Calculated properties

amorphous HfO2 surface with F at an areal density of 6.7 atoms/nm², surface Hf atom (bonded to 5 O and F, and to Cl of the adsorbate; 3.4 Å below the adsorbate-free surface's top heavy atom) beside intact adsorbed ZrCl4, coverage 0.84 per nm² by r2SCAN+rVV10 (remark: one small patch, and a learned potential made the glass; the surface is metastable, as it has a lower form; a bond of the surface opens) → distance from Hf to its nearest bonded O neighbour 1.97 angstrom, longest Hf-O bond distance 2.37 angstrom, d_Hf-F 2.14 angstrom, bond length between surface Hf and adsorbate Cl 2.78 angstrom